First-principles data

## wurtzite SiGe
PET-MAD-S 1.6 (machine-learned potential) results
GH: 49.00 GPa
polycrystalline Young's modulus (Hill): 122.1 GPa
energy relative to the I-4m2 phase: 22.62 meV atom⁻¹
Poisson's ratio (Voigt–Reuss–Hill average): 0.246
theoretical Vickers hardness (Hv, empirical model): 7.400 GPa
longitudinal sound velocity vl (polycrystalline): 6.104 km s⁻¹

## SrPbSn2O6 (P4/mmm)
SevenNet-0 (machine-learned potential) results
GH: 78.87 GPa
polycrystalline Young's modulus (Hill): 200.2 GPa
C11: 270.3 GPa
C12: 82.10 GPa
C13: 81.43 GPa
C33: 268.5 GPa

## 2H-WSSe
GFN1-xTB (tight binding) results
GH: 39.60 GPa
polycrystalline Young's modulus (Hill): 97.42 GPa
C11: 195.0 GPa
C12: 28.96 GPa
C13: 12.09 GPa

## tetragonal zirconium(IV) oxide
r2SCAN results
GH: 71.11 GPa
polycrystalline Young's modulus (Hill): 189.6 GPa
C11: 375.9 GPa
C12: 228.6 GPa
C13: 64.48 GPa
observed: Young's modulus = 200 GPa (tetragonal, ceramic); ZrO2 (monoclinic, P21/c): shear modulus = 96.5 GPa

## α-aluminium trifluoride, at the lattice parameters of GaF3
optB88-vdW results
GH: 52.65 GPa
polycrystalline Young's modulus (Hill): 89.06 GPa
C11: 81.13 GPa
C12: -50.21 GPa
C13: 13.09 GPa

## Zn3SeTe2 (P3m1)
Stillinger-Weber (force field) results
GH: 28.32 GPa
polycrystalline Young's modulus (Hill): 74.81 GPa
C11: 113.7 GPa
C12: 55.34 GPa
C13: 45.36 GPa
C33: 107.5 GPa

## zirconium(III) nitride (Fm-3m), at the lattice parameters of TiN
MACE-MPA-0 (machine-learned potential) results
GH: 213.5 GPa
polycrystalline Young's modulus (Hill): 579.7 GPa
C11: 1353 GPa
C12: 339.1 GPa
C44: 109.0 GPa
Poisson's ratio (Voigt–Reuss–Hill average): 0.357
observed: unstrained ZrN (cubic rocksalt, Fm-3m): shear modulus = 157 GPa; unstrained ZrN (fcc, Fm-3m): Young's modulus = 510 GPa

## GeSi7C8 (Pm)
PET-OMAD-S+D3(BJ) (machine-learned potential) results
GH: 174.0 GPa
polycrystalline Young's modulus (Hill): 411.4 GPa
Poisson's ratio (Voigt–Reuss–Hill average): 0.182
theoretical Vickers hardness (Hv, empirical model): 26.28 GPa
longitudinal sound velocity vl (polycrystalline): 11.05 km s⁻¹
S-wave velocity of the polycrystalline material: 6.893 km s⁻¹